Computed values

With r2SCAN+D3(BJ)+SOC, we obtain for S<sub>2</sub>Se<sub>6</sub>Sn<sub>3</sub>Ta in P2/m, #10 a formation energy from the elements of -0.57 eV per atom.
Calculations on a nanosheet of 1T-tantalum carbosulfide (1-layer slab) with HSE06+D3(BJ) (remark: doubtful: it includes the strain energy of another functional's geometry) yield a formation energy from the elements of -1.04 eV per atom.
With HSE06 hybrid DFT, we obtain for Bi<sub>12</sub>SnO<sub>20</sub> (bismuth tin oxide) in I23, #197 a formation energy from the elements of -1.15 eV per atom.
With r2SCAN meta-GGA, we obtain for a nanosheet of ordered ZrSe<sub>1.5</sub>Te<sub>0.5</sub> in C2/m, #12 (1-layer slab) (remark: doubtful: it includes the strain energy of another functional's geometry) a formation energy from the elements of -1.43 eV per atom.
With BEEF-vdW, we obtain for Ta<sub>6</sub>VC<sub>7</sub> (tantalum vanadium carbide) in R-3m, #166 a formation energy from the elements of -0.59 eV per atom.
Calculations on Sc<sub>3</sub>RuAg<sub>2</sub> intermetallic in P4/mmm, #123 with DFT (PBEsol) yield a formation energy from the elements of -0.43 eV per atom.
Calculations on BaRh<sub>2</sub>GaAs (barium rhodium gallium arsenide) in I4mm, #107 with DFT-LDA (remark: doubtful: it includes the strain energy of another functional's geometry) yield a formation energy from the elements of -0.77 eV per atom.
Calculations on SrOs<sub>2</sub>O<sub>6</sub> (strontium osmium oxide) in P-31m, #162 with DFT (PBEsol) yield a formation energy from the elements of -1.52 eV per atom.